{"formula": "unsupported 6-cation-layer (111) slab cleaved from ferroelectric o-Hf0.5Zr0.5O2 (Pca21)", "case": "polar axis c, Hf and Zr in alternate planes, with 1 × (OH⁻ added on the positive face and H⁺ added on the negative face), doped with 1 Si for Hf per 45 Å² cell, dopants in the outermost cation layer at the polarization's positive face", "xc": "one-shot HSE06 on r2SCAN+rVV10 orbitals and geometries", "remark": "not checked against measurements", "solution energy (taking up α-cristobalite and giving off monoclinic HfO2) [eV per Si]": 0.873}